Relaxed structures from a DFT study of the etch step (*Si)2(*SiI)SiI + H2O(g) → (*Si)2SiI(OH) + *SiHI (H2O breaking the Si-Si dimer bond) on Si(100)-(2×1), with one I on each dimer atom

They can include metastable forms, forms that only their symmetry keeps from distorting, and reference structures, such as a clean host or a free molecule. Many lattices were held, and may come from another functional. Learned potentials proposed many of the starting structures, and made any amorphous part.

A slab (18 H, 8 I, 1 O and 56 Si atoms), relaxed in r2SCAN+rVV10 with the first 32 atoms held:
83
Lattice="10.8715 0 0 0 10.8715 0 0 0 27.5" pbc="T T F"
H 0.806 0.806 6.005
H 6.239 0.804 6
H 1.912 1.912 6.005
H 7.35 1.914 6
H 3.524 3.524 6.005
H 8.957 3.522 6
H 4.63 4.63 6.005
H 10.068 4.632 6
H 0.804 6.239 6
H 6.242 6.242 6.005
H 7.348 7.348 6.005
H 1.914 7.35 6
H 3.522 8.957 6
H 8.959 8.959 6.005
H 4.632 10.068 6
H 10.066 10.066 6.005
Si 0 0 6.928
Si 5.436 0 6.928
Si 2.718 2.718 6.928
Si 8.154 2.718 6.928
Si 0 5.436 6.928
Si 5.436 5.436 6.928
Si 2.718 8.154 6.928
Si 8.154 8.154 6.928
Si 4.077 1.359 8.287
Si 9.513 1.359 8.287
Si 1.359 4.077 8.287
Si 6.795 4.077 8.287
Si 4.077 6.795 8.287
Si 9.513 6.795 8.287
Si 1.359 9.513 8.287
Si 6.795 9.513 8.287
Si 8.124 0.029 9.629
Si 10.841 2.747 9.649
Si 8.168 5.419 9.634
Si 2.702 5.453 9.638
Si 0.03 8.126 9.646
Si 2.748 10.842 9.623
Si 5.456 2.705 9.656
Si 5.416 8.167 9.658
Si 1.378 1.352 10.885
Si 4.079 4.097 10.943
Si 6.798 6.775 10.942
Si 9.499 9.516 10.891
Si 6.804 1.362 11.078
Si 9.487 4.097 11.08
Si 1.377 6.779 11.081
Si 4.064 9.514 11.076
Si 0.005 0 12.177
Si 2.714 2.707 12.221
Si 8.162 8.158 12.229
Si 5.438 5.439 12.305
Si 5.434 0.002 12.455
Si 8.135 2.742 12.492
Si 10.866 5.439 12.472
Si 2.728 8.139 12.49
Si 9.63 1.326 13.651
Si 4.031 1.441 13.7
Si 1.392 3.973 13.694
Si 9.475 6.898 13.726
Si 6.835 9.428 13.69
Si 1.24 9.551 13.671
Si 6.686 4.109 13.814
Si 4.177 6.771 13.798
Si 2.248 0.426 14.801
Si 8.609 10.462 14.782
Si 3.139 4.961 14.861
Si 7.71 5.921 14.89
Si 0.573 2.139 14.958
Si 4.807 3.231 15.04
Si 6.038 7.654 15.043
Si 10.283 8.753 14.972
O 5.321 5.534 16.687
I 7.845 0.828 16.754
I 2.964 10.157 16.842
I 2.056 5.923 16.873
I 8.614 5.049 17.024
H 6.055 5.26 17.26
H 4.643 5.883 17.284
I 0.44 2.365 17.408
I 4.732 2.573 17.434
I 6.14 8.425 17.406
I 10.377 8.582 17.433

A slab (18 H, 8 I, 1 O and 56 Si atoms), relaxed in r2SCAN+rVV10 with the first 32 atoms held:
83
Lattice="10.8715 0 0 0 10.8715 0 0 0 27.5" pbc="T T F"
H 0.806 0.806 6.005
H 6.239 0.804 6
H 1.912 1.912 6.005
H 7.35 1.914 6
H 3.524 3.524 6.005
H 8.957 3.522 6
H 4.63 4.63 6.005
H 10.068 4.632 6
H 0.804 6.239 6
H 6.242 6.242 6.005
H 7.348 7.348 6.005
H 1.914 7.35 6
H 3.522 8.957 6
H 8.959 8.959 6.005
H 4.632 10.068 6
H 10.066 10.066 6.005
Si 0 0 6.928
Si 5.436 0 6.928
Si 2.718 2.718 6.928
Si 8.154 2.718 6.928
Si 0 5.436 6.928
Si 5.436 5.436 6.928
Si 2.718 8.154 6.928
Si 8.154 8.154 6.928
Si 4.077 1.359 8.287
Si 9.513 1.359 8.287
Si 1.359 4.077 8.287
Si 6.795 4.077 8.287
Si 4.077 6.795 8.287
Si 9.513 6.795 8.287
Si 1.359 9.513 8.287
Si 6.795 9.513 8.287
Si 2.729 -0.001 9.613
Si 8.131 0.02 9.634
Si 5.455 2.703 9.649
Si 8.175 5.419 9.637
Si 0.024 8.125 9.643
Si 5.416 8.154 9.647
Si 10.855 2.749 9.658
Si 2.695 5.452 9.654
Si 1.389 1.372 10.93
Si 4.067 4.067 10.948
Si 6.78 6.75 10.945
Si 9.501 9.501 10.908
Si 4.038 9.515 11.01
Si 6.806 1.367 11.066
Si 9.535 4.131 11.08
Si 1.351 6.784 11.09
Si 0.007 -0.001 12.196
Si 8.169 8.105 12.227
Si 2.746 2.705 12.305
Si 5.402 5.412 12.307
Si 8.172 2.767 12.434
Si 2.673 8.21 12.439
Si 5.426 10.818 12.378
Si 0.023 5.452 12.554
Si 9.65 1.384 13.615
Si 6.838 9.424 13.614
Si 4.044 1.286 13.698
Si 4.136 6.862 13.685
Si 1.199 9.567 13.74
Si 1.5 4.032 13.814
Si 6.756 4.116 13.763
Si 9.447 6.902 13.81
H 3.974 3.892 14.623
Si 8.559 10.534 14.685
Si 2.211 0.435 14.893
Si 7.63 5.936 14.944
Si 0.564 2.197 14.969
Si 5.093 2.934 14.965
Si 5.967 7.692 14.957
Si 10.178 8.825 15.019
Si 2.922 5.477 15.102
O 4.065 5.503 16.296
I 1.077 6.368 16.476
I 7.505 0.855 16.559
I 2.69 10.334 17.08
I 8.121 5.138 17.207
H 3.837 5.209 17.186
I 5.741 8.226 17.34
I 0.186 2.523 17.373
I 4.697 2.716 17.421
I 9.913 8.918 17.507

A slab (18 H, 8 I, 1 O and 56 Si atoms), relaxed in r2SCAN+rVV10 with the first 32 atoms held:
83
Lattice="10.8715 0 0 0 10.8715 0 0 0 27.5" pbc="T T F"
H 0.806 0.806 6.005
H 6.239 0.804 6
H 1.912 1.912 6.005
H 7.35 1.914 6
H 3.524 3.524 6.005
H 8.957 3.522 6
H 4.63 4.63 6.005
H 10.068 4.632 6
H 0.804 6.239 6
H 6.242 6.242 6.005
H 7.348 7.348 6.005
H 1.914 7.35 6
H 3.522 8.957 6
H 8.959 8.959 6.005
H 4.632 10.068 6
H 10.066 10.066 6.005
Si 0 0 6.928
Si 5.436 0 6.928
Si 2.718 2.718 6.928
Si 8.154 2.718 6.928
Si 0 5.436 6.928
Si 5.436 5.436 6.928
Si 2.718 8.154 6.928
Si 8.154 8.154 6.928
Si 4.077 1.359 8.287
Si 9.513 1.359 8.287
Si 1.359 4.077 8.287
Si 6.795 4.077 8.287
Si 4.077 6.795 8.287
Si 9.513 6.795 8.287
Si 1.359 9.513 8.287
Si 6.795 9.513 8.287
Si 8.132 0.022 9.632
Si 8.176 5.413 9.632
Si 2.695 5.458 9.632
Si 2.741 10.849 9.632
Si 5.459 2.694 9.65
Si 10.849 2.741 9.651
Si 0.024 8.129 9.65
Si 5.412 8.178 9.65
Si 1.368 1.35 10.915
Si 4.068 4.085 10.915
Si 6.803 6.787 10.913
Si 9.504 9.52 10.914
Si 6.806 1.347 11.077
Si 9.502 4.088 11.077
Si 1.372 6.783 11.079
Si 4.065 9.523 11.079
Si 2.717 2.718 12.234
Si 5.435 5.438 12.231
Si 8.153 8.153 12.231
Si 0.001 10.869 12.232
Si 5.436 -0.001 12.476
Si 8.154 2.717 12.473
Si 0 5.436 12.476
Si 2.718 8.153 12.48
Si 9.607 1.314 13.711
Si 4.037 1.455 13.716
Si 1.399 3.979 13.719
Si 6.7 4.12 13.709
Si 4.174 6.752 13.72
Si 9.471 6.892 13.714
Si 6.835 9.414 13.715
Si 1.261 9.553 13.721
Si 7.707 5.884 14.846
Si 8.599 10.422 14.85
Si 2.268 0.452 14.851
Si 3.168 4.982 14.852
Si 0.561 2.147 14.983
Si 4.875 3.287 14.981
Si 6.006 7.583 14.989
Si 10.3 8.722 14.989
I 7.687 0.44 16.936
I 8.621 4.988 16.929
I 3.178 10.435 16.947
I 2.262 5.868 16.951
I 0.334 2.332 17.424
I 5.104 3.101 17.422
I 5.8 7.774 17.431
I 10.509 8.528 17.43
H 2.743 1.971 19.449
H 2.686 3.478 19.374
O 2.711 2.754 20.01

A slab (18 H, 8 I, 1 O and 56 Si atoms), relaxed in r2SCAN+rVV10 with the first 32 atoms held:
83
Lattice="10.8715 0 0 0 10.8715 0 0 0 27.5" pbc="T T F"
H 0.806 0.806 6.005
H 6.239 0.804 6
H 1.912 1.912 6.005
H 7.35 1.914 6
H 3.524 3.524 6.005
H 8.957 3.522 6
H 4.63 4.63 6.005
H 10.068 4.632 6
H 0.804 6.239 6
H 6.242 6.242 6.005
H 7.348 7.348 6.005
H 1.914 7.35 6
H 3.522 8.957 6
H 8.959 8.959 6.005
H 4.632 10.068 6
H 10.066 10.066 6.005
Si 0 0 6.928
Si 5.436 0 6.928
Si 2.718 2.718 6.928
Si 8.154 2.718 6.928
Si 0 5.436 6.928
Si 5.436 5.436 6.928
Si 2.718 8.154 6.928
Si 8.154 8.154 6.928
Si 4.077 1.359 8.287
Si 9.513 1.359 8.287
Si 1.359 4.077 8.287
Si 6.795 4.077 8.287
Si 4.077 6.795 8.287
Si 9.513 6.795 8.287
Si 1.359 9.513 8.287
Si 6.795 9.513 8.287
Si 8.131 0.022 9.631
Si 8.176 5.414 9.631
Si 2.696 5.458 9.631
Si 2.74 10.85 9.632
Si 5.459 2.694 9.651
Si 10.848 2.741 9.651
Si 0.023 8.13 9.651
Si 5.412 8.177 9.651
Si 1.367 1.35 10.915
Si 4.068 4.085 10.914
Si 6.804 6.787 10.914
Si 9.504 9.521 10.915
Si 6.807 1.347 11.078
Si 9.501 4.088 11.078
Si 1.371 6.783 11.078
Si 4.065 9.524 11.078
Si 0 0 12.233
Si 2.718 2.718 12.233
Si 5.437 5.436 12.231
Si 8.154 8.154 12.233
Si 5.436 0 12.475
Si 8.155 2.717 12.476
Si 0.001 5.435 12.476
Si 2.717 8.154 12.476
Si 9.612 1.318 13.718
Si 4.035 1.454 13.715
Si 1.398 3.977 13.717
Si 6.699 4.118 13.714
Si 4.175 6.754 13.715
Si 9.472 6.891 13.716
Si 6.836 9.416 13.717
Si 1.262 9.554 13.717
Si 3.169 4.983 14.842
Si 7.707 5.882 14.849
Si 2.271 0.447 14.851
Si 8.601 10.425 14.85
Si 0.57 2.146 14.992
Si 4.87 3.285 14.985
Si 6.007 7.582 14.987
Si 10.301 8.724 14.986
I 7.7 0.457 16.937
I 8.615 4.973 16.93
I 2.251 5.908 16.922
I 3.182 10.415 16.932
I 0.382 2.346 17.435
I 5.066 3.085 17.429
I 5.807 7.777 17.432
I 10.5 8.53 17.431
H 2.632 3.773 19.071
O 2.548 3.616 20.02
H 2.687 4.483 20.412

A slab (18 H, 8 I, 1 O and 56 Si atoms), relaxed in r2SCAN+rVV10 with the first 32 atoms held:
83
Lattice="10.8715 0 0 0 10.8715 0 0 0 27.5" pbc="T T F"
H 0.806 0.806 6.005
H 6.239 0.804 6
H 1.912 1.912 6.005
H 7.35 1.914 6
H 3.524 3.524 6.005
H 8.957 3.522 6
H 4.63 4.63 6.005
H 10.068 4.632 6
H 0.804 6.239 6
H 6.242 6.242 6.005
H 7.348 7.348 6.005
H 1.914 7.35 6
H 3.522 8.957 6
H 8.959 8.959 6.005
H 4.632 10.068 6
H 10.066 10.066 6.005
Si 0 0 6.928
Si 5.436 0 6.928
Si 2.718 2.718 6.928
Si 8.154 2.718 6.928
Si 0 5.436 6.928
Si 5.436 5.436 6.928
Si 2.718 8.154 6.928
Si 8.154 8.154 6.928
Si 4.077 1.359 8.287
Si 9.513 1.359 8.287
Si 1.359 4.077 8.287
Si 6.795 4.077 8.287
Si 4.077 6.795 8.287
Si 9.513 6.795 8.287
Si 1.359 9.513 8.287
Si 6.795 9.513 8.287
Si 8.133 0.024 9.635
Si 5.452 2.699 9.647
Si 10.87 2.739 9.648
Si 8.155 5.423 9.614
Si 0.027 8.13 9.642
Si 2.737 10.849 9.634
Si 2.702 5.457 9.654
Si 5.407 8.169 9.66
Si 1.406 1.372 10.939
Si 4.087 4.084 10.946
Si 6.782 6.761 10.934
Si 9.522 9.523 10.907
Si 9.507 4.115 11.015
Si 6.789 1.352 11.067
Si 1.368 6.804 11.087
Si 4.027 9.493 11.081
Si 8.157 8.143 12.197
Si 0.048 10.858 12.222
Si 2.751 2.741 12.301
Si 5.447 5.403 12.309
Si 8.201 2.733 12.389
Si 10.817 5.48 12.438
Si 5.392 10.856 12.436
Si 2.703 8.131 12.549
Si 9.6 1.313 13.612
Si 6.777 9.378 13.614
Si 1.31 4.02 13.667
Si 6.855 4.109 13.717
Si 9.46 6.951 13.745
Si 4.047 1.399 13.771
Si 4.124 6.662 13.81
Si 1.254 9.581 13.8
H 4.248 4.163 14.648
Si 8.505 10.457 14.686
Si 2.223 0.518 14.943
Si 0.474 2.19 14.93
Si 7.714 5.949 14.901
Si 5.225 3.048 15.008
Si 5.953 7.598 14.963
Si 10.214 8.842 15.018
Si 2.724 5.192 15.09
O 2.806 4.08 16.319
I 1.687 6.989 16.444
I 7.327 0.639 16.564
H 2.269 4.256 17.102
I 8.638 5.52 17.117
I 2.99 0.018 17.211
I 10.823 2.493 17.318
I 5.464 3.393 17.45
I 5.569 7.955 17.359
I 10.142 9.142 17.508

A slab (18 H, 8 I, 1 O and 56 Si atoms), relaxed in r2SCAN+rVV10 with the first 32 atoms held:
83
Lattice="10.8715 0 0 0 10.8715 0 0 0 27.5" pbc="T T F"
H 0.806 0.806 6.005
H 6.239 0.804 6
H 1.912 1.912 6.005
H 7.35 1.914 6
H 3.524 3.524 6.005
H 8.957 3.522 6
H 4.63 4.63 6.005
H 10.068 4.632 6
H 0.804 6.239 6
H 6.242 6.242 6.005
H 7.348 7.348 6.005
H 1.914 7.35 6
H 3.522 8.957 6
H 8.959 8.959 6.005
H 4.632 10.068 6
H 10.066 10.066 6.005
Si 0 0 6.928
Si 5.436 0 6.928
Si 2.718 2.718 6.928
Si 8.154 2.718 6.928
Si 0 5.436 6.928
Si 5.436 5.436 6.928
Si 2.718 8.154 6.928
Si 8.154 8.154 6.928
Si 4.077 1.359 8.287
Si 9.513 1.359 8.287
Si 1.359 4.077 8.287
Si 6.795 4.077 8.287
Si 4.077 6.795 8.287
Si 9.513 6.795 8.287
Si 1.359 9.513 8.287
Si 6.795 9.513 8.287
Si 8.134 0.022 9.632
Si 5.451 2.699 9.646
Si 10.869 2.741 9.649
Si 8.161 5.42 9.617
Si 0.029 8.127 9.644
Si 2.735 10.854 9.636
Si 2.7 5.457 9.653
Si 5.407 8.167 9.656
Si 1.409 1.385 10.943
Si 4.084 4.084 10.944
Si 6.785 6.761 10.928
Si 9.524 9.524 10.904
Si 9.515 4.117 11.028
Si 6.789 1.35 11.062
Si 1.368 6.796 11.092
Si 4.021 9.487 11.073
Si 8.16 8.14 12.192
Si 0.048 10.867 12.211
Si 2.751 2.754 12.316
Si 5.439 5.41 12.299
Si 8.193 2.734 12.389
Si 5.394 10.843 12.419
Si 10.835 5.47 12.465
Si 2.7 8.128 12.547
Si 9.598 1.314 13.604
Si 6.778 9.374 13.605
Si 1.333 4.021 13.728
Si 6.839 4.118 13.706
Si 9.459 6.95 13.742
Si 4.047 1.375 13.752
Si 4.127 6.661 13.809
Si 1.233 9.572 13.787
H 4.158 4.082 14.746
Si 8.504 10.454 14.671
Si 2.217 0.499 14.923
Si 0.467 2.174 14.943
Si 7.712 5.946 14.894
Si 5.227 3.018 14.987
Si 5.957 7.599 14.961
Si 10.203 8.838 15.024
Si 2.706 5.274 15.15
I 1.732 7.225 16.313
I 7.316 0.656 16.531
O 2.702 4.511 16.608
H 2.958 3.584 16.696
I 8.654 5.45 17.089
I 3.002 0.02 17.197
I 10.861 2.454 17.331
I 5.425 3.353 17.448
I 5.593 7.947 17.361
I 10.065 9.129 17.52

A slab (18 H, 8 I, 1 O and 56 Si atoms), relaxed in r2SCAN+rVV10 with the first 32 atoms held:
83
Lattice="10.8715 0 0 0 10.8715 0 0 0 27.5" pbc="T T F"
H 0.806 0.806 6.006
H 6.239 0.804 6
H 1.912 1.912 6.006
H 7.35 1.914 6
H 3.524 3.524 6.006
H 8.957 3.522 6
H 4.63 4.63 6.006
H 10.068 4.632 6
H 0.804 6.239 6
H 6.242 6.242 6.006
H 7.348 7.348 6.006
H 1.914 7.35 6
H 3.522 8.957 6
H 8.959 8.959 6.006
H 4.632 10.068 6
H 10.066 10.066 6.006
Si 0 0 6.928
Si 5.436 0 6.928
Si 2.718 2.718 6.928
Si 8.154 2.718 6.928
Si 0 5.436 6.928
Si 5.436 5.436 6.928
Si 2.718 8.154 6.928
Si 8.154 8.154 6.928
Si 4.077 1.359 8.287
Si 9.513 1.359 8.287
Si 1.359 4.077 8.287
Si 6.795 4.077 8.287
Si 4.077 6.795 8.287
Si 9.513 6.795 8.287
Si 1.359 9.513 8.287
Si 6.795 9.513 8.287
Si 8.134 0.023 9.635
Si 0 2.738 9.647
Si 5.451 2.699 9.649
Si 8.154 5.424 9.613
Si 0.028 8.13 9.644
Si 2.735 10.852 9.637
Si 2.702 5.458 9.655
Si 5.406 8.17 9.659
Si 1.403 1.375 10.946
Si 4.086 4.084 10.95
Si 6.782 6.764 10.931
Si 9.524 9.525 10.908
Si 9.51 4.115 11.01
Si 6.789 1.349 11.066
Si 1.37 6.804 11.09
Si 4.024 9.492 11.082
Si 8.155 8.147 12.195
Si 0.049 10.855 12.229
Si 2.744 2.749 12.311
Si 5.45 5.405 12.306
Si 8.21 2.727 12.38
Si 10.815 5.48 12.438
Si 5.39 10.854 12.435
Si 2.704 8.131 12.554
Si 9.6 1.311 13.617
Si 6.771 9.372 13.617
Si 1.288 4.015 13.683
Si 6.871 4.109 13.699
Si 9.459 6.956 13.739
Si 4.041 1.397 13.768
Si 4.119 6.65 13.815
Si 1.254 9.58 13.812
H 4.268 4.183 14.63
Si 8.491 10.463 14.689
Si 7.719 5.944 14.892
Si 2.22 0.523 14.95
Si 0.461 2.184 14.957
Si 5.223 3.062 14.967
Si 5.954 7.587 14.969
Si 10.203 8.847 15.02
Si 2.671 5.228 15.102
O 2.646 4.069 16.282
I 1.783 7.064 16.482
I 7.295 0.642 16.563
I 8.696 5.472 17.078
I 3.005 0.025 17.216
H 2.951 4.281 17.172
I 10.793 2.417 17.338
I 5.443 3.454 17.423
I 5.624 7.956 17.374
I 10.107 9.109 17.509
